Computed values

interstitial O in amorphous InGaZnO4, at a site where it rests at charge 0 as a peroxide ion, with O bonded to Ga at 2.05 Å, and O bonded to In at 2.15 Å, In at 2.21 Å, In at 2.65 Å by HSE06 (relaxed in HSE06) (remark: a learned potential made the glass; not checked against measurements, and a related check on crystals missed; one site in one model; includes a lasting rearrangement of the glass) -> (1-/2-) charge transition level below the CBM 1.14 eV, (0/2-) charge transition level above the VBM 1.72 eV, (1-/2-) charge transition level above the VBM 1.38 eV
aqueous-phase reaction of F⁻ with SiH(GeH3)(OH)-H (SiGe cluster model) that breaks the Si-H bond, 3 further explicit waters, etchant at 1 mol/L, associative path by ωB97M-V/SMD//B3LYP-D4 (remark: this method missed its lab check; no saddle was found, so a constrained structure stands in for it) -> free energy of the Si–F bond-forming transition state TS1 relative to the isolated reactants at 25 °C 47.3 kJ/mol, G_rel(TS2) at 25 °C (Si–H bond rupture, isolated reactants = 0) 82.1 kJ/mol
antipolar orthorhombic (Pbca) Hf0.75Zr0.25O2 with Mg on 3.12% of the cation sites and compensating vacancies on 1.56% of the O sites, stress-free, one quasi-random Hf23Zr8MgO63 cell by r2SCAN+rVV10 -> average AIM (Bader) charge of Mg 1.77 e, average AIM (Bader) charge of Hf 2.73 e, average AIM (Bader) charge of Zr 2.69 e, average AIM (Bader) charge of O -1.36 e
Zr atom inserted into amorphous Ru72B28, relaxed from the largest voids, mean over sites by RPBE on r2SCAN geometries (remark: not checked against measurements; a learned potential made the glass; some hops don't start from their lowest state; other atoms move most in some hops) -> E_sol at the TS of the minimum-barrier hop (vs. bulk Zr) 1.10 eV
reaction MoO2Cl2* + Si* → MoO2Cl* + SiCl* on Si-terminated Mo3Si(110) precovered with 11.8 O per nm², 1.35 nm² cell by harmonic transition-state theory on rev-vdW-DF2 (remark: this method missed its lab check on clean surfaces' barriers; the surface itself rearranges; the layer rearranges into a higher form than its reference, and a lower one may exist; an adsorbed state may be short-lived; the layer has a lower arrangement that the search missed; the barrier may be too high, as the path starts above the reactants' lowest state) -> log10 of the reverse rate coefficient in s⁻¹ per surface site at 300 °C, for unit coverages of the reacting species -27.1
La-doped polar orthorhombic Hf0.25Zr0.75O2 (Pca2₁) with La on 12.5% of cation sites and charge-compensating vacancies on 3.12% of O sites, stress-free, one quasi-random Zr21Hf7La4O62 cell by HSE (remark: not checked against measurements; the polar phase is strongly distorted) -> bulk modulus (Voigt–Reuss–Hill average) 175 GPa, isotropic aggregate shear modulus, (G_V + G_R)/2 80 GPa
monoclinic Hf0.5Zr0.5O2, space group P21/c, anion-doped with nitrogen (3.12% of anion sites) and containing 1.56% compensating oxygen vacancies, clamped to the polar phase's (111) plane at 0% biaxial strain, in its own lowest orientation, one quasi-random Hf16Zr16O61N2 cell by r2SCAN+rVV10 (remark: the monoclinic phase is strongly distorted) -> Hf effective coordination number 6.2, average bond length of Hf 2.119 Å, Zr effective coordination number 6.2, average bond length of Zr 2.132 Å, O effective coordination number 3.2, average bond length of O 2.127 Å
an O vacancy with 2 N in place of 2 O beside it near the interface of amorphous Al2O3 on amorphous InGaZnO4, 0.6 Å into the amorphous Al2O3 from interface 1 by HSE (remark: one site in one model; one charge is only metastable; involves a charge at which two N have bonded as N2 or its anion; a nearby site is lower; a lower state of another sort isn't counted; the defect moves or rebonds away from this site; includes a wider rearrangement of the stack; an unsure charge correction; this method missed its lab check) -> ε(+5/+4) − E_VBM, a-InGaZnO4 2.65 eV
β-Si3N4(0001) passivated by 6.0 OH and 6.0 NH per nm², etch step (*N)2(*NH)SiF + HF(g) + NH3(g) → (*N)2SiF2···*NH2 + NH3(g) (HF adding across the Si-N back bond (to *NH), with NH3 as the proton's relay), 1.50 nm² cell by ωB97M-V//r2SCAN+rVV10 with a CCSD(T) cluster correction (remark: r2SCAN+rVV10 missed its lab check on barriers; a lower path may exist; the surface is metastable, as it has a lower form) -> energy barrier from the adsorbed state 1.73 eV, transition-state energy relative to the separated reactants 0.49 eV, backward barrier from the adsorbed product state 0.87 eV, largest cumulative energy rise from any state to a later one on the reaction and desorption pathway 1.73 eV
a free-standing (101) film of 6 cation layers cut from tetragonal (P42/nmc) Hf0.5Zr0.5O2, indexed on a 3.6 × 3.6 × 5.2 Å cell, Hf and Zr in alternate planes, with 2 H2O taken up on each face, doped with 2 Y for Hf and 1 O vacancy per 45 Å² cell, dopants in the second cation layer at the face with the higher vacuum level before doping by one-shot HSE06 on r2SCAN+rVV10 orbitals and geometries (remark: not checked against measurements) -> dissolution energy of bixbyite Y2O3 with displaced host cations forming monoclinic HfO2 -0.376 eV per Y
amorphous mixed oxide of indium, gallium and zinc in the atomic proportions 3:2:1, O atom (bonded to 2 In and 1 Ga; 3.94 Å from the defect) at an O vacancy holding two H (charge 0; as two H on metals; the missing O was bonded to 3 In and 1 Ga; nearest metals In at 2.1 Å, Ga at 2.2 Å, In at 2.4 Å, In at 2.4 Å and Ga at 3.7 Å) by LAK on r2SCAN geometries (remark: such values missed their lab check; a learned potential made the glass) -> ¹⁷O quadrupole coupling C_Q (eQV_zz/h) 4.03 MHz
Al(C2H5)3 on Al/Sc-terminated Al3Sc(111) with 3.4 preadsorbed N(CH3)2 per nm², 1.16 nm² cell by rev-vdW-DF2 (remark: this method missed its lab check on clean surfaces) -> adsorption energy E_ads (negative = bound) -0.57 eV
gas-phase ligand exchange Ni(dmap)2 + AlH3 → NiH(dmap) + AlH2(dmap), dmap: 1-dimethylamino-2-propoxide by ωB97M-V//ωB97X-D3(BJ) (remark: not checked against measurements) -> heat of reaction ΔH at 298 K -64.4 kJ/mol, reaction Gibbs free energy (T = 100 °C, p = 1 bar) -90.2 kJ/mol, reaction Gibbs free energy (T = 200 °C, p = 1 bar) -97.7 kJ/mol, reaction Gibbs free energy (T = 300 °C, p = 1 bar) -105.4 kJ/mol, reaction Gibbs free energy (T = 400 °C, p = 1 bar) -113.1 kJ/mol
hafnon (HfO4Si), vacant silicon site, charge +2, spin 2, about Cs symmetry, nucleus: O with 1 O at 1.32 Å and 1 Hf at 2.27 Å, 6.44 Å from the atom with the most spin by HSE (remark: a lower, rearranged state exists; the state is in doubt) -> isotropic ¹⁷O HFCC -12.9 MHz, ¹⁷O dipolar hyperfine coupling T (A∥ = a_iso + 2T) -23.8 MHz, Voronoi spin population of the atom 0.552 electrons, N_s↑ − N_s↓ in the atom's PAW sphere 0.010 electrons, atomic p spin population ρ_p (PAW sphere) 0.454 electrons
ordered Ga0.5Al0.5Sb (space group P-4m2), germanium substituting for aluminum, an ordered alloy by HSE06 + a hydrogenic model with r2SCAN's band mass (remark: spin-orbit coupling matters here, and is left out; not converged with the cell's size; this method missed its lab check) -> (1+/0) charge transition level above the VBM 1.08 eV, (1+/0) charge transition level below the CBM 0.01 eV
anatase TiO2 with 1 Sc for Ti and 1 interstitial Li in 16 formula units, lowest arrangement found, stress-free, space group Pmm2 by HSE06 on r2SCAN+rVV10 geometries (remark: not checked against measurements) -> calculated E_gap 3.6 eV